DFT results

Within r2SCAN+U, orthorhombic vanadium(III) oxyfluoride in Pmn21 is found to have a net magnetization of 0.67 μB/atom.